Calculated properties

crystal  space group  method  remark  lead of parallel spins over the best other order [meV per magnetic atom]
La2Cu2O5  C2/c, #15  r2SCAN+U  -  -89
BaCuO2  Cmcm, #63  r2SCAN+U  -  -164
NaMnSe2  R-3m, #166  DFT-r2SCAN  -  11
CuO  P-1  r2SCAN+U  -  -66
murdochite-type PbCu6O8  -  r2SCAN+U  -  -52
Y2MnTe7  Cmcm, #63  r2SCAN+rVV10  -  -399
CrMnSi4  C222  DFT-r2SCAN  the magnetic order is undecided  0.0
Ni3Sb  Pm-3m, #221  DFT-r2SCAN  the magnetic order is undecided  1
Ca2AlGeO6  P21/c, #14  r2SCAN+rVV10  the magnetic order is undecided  3
UNiC2  P4/nmm  DFT-r2SCAN  -  10
Gd3Au5O12  P-1, #2  DFT-r2SCAN  the magnetic order is undecided  -1
Ti2O3  Pbcn  r2SCAN+U  -  -12